crystal  space group  case  functional  surface energy [J m⁻²]
AlFe4Ge(0001)  P3m1  -  r2SCAN  1.49
MnTa(210)  Pm-3m  without spin polarization  r2SCAN  3.68
Mo2O9Zn3(001)  P21/m  -  r2SCAN  0.50
Al5Mn4Ru(210)  P4/m  -  r2SCAN  1.81